With r²SCAN ΔSCF on r²SCAN+rVV10 geometries, we obtain for a Si atom (in H2ISi; bonded to 2 H and I, and to O of the surface) of reacted SiH2I2 (split into H2ISi (on O) and I (on La)) on hexagonal La2O3(0001) hydroxylated to 10.0 OH groups/nm² (coverage 0.83 per nm²) (remark: not checked against measurements; one of several forms of this termination; the surface is metastable, as it has a lower form; other products may be lower) an initial-state part of the Si 2p3/2 shift (relative to Si bonded to 2 H and 2 I in gaseous SiH2I2) of -2.38 eV.
Calculations on a Si atom (bonded to H and 3 C) of intact adsorbed SiHMe3 on pristine Si0.5Ge0.5(100) with buckled dimers in a p(2×2) arrangement (coverage 0.82 per nm²) with r²SCAN ΔSCF on r²SCAN+rVV10 geometries (remark: not checked against measurements; one random arrangement of the alloy) yield an initial-state part of the Si 2p3/2 shift (relative to Si bonded to H and 3 C in gaseous SiHMe3) of 2.04 eV.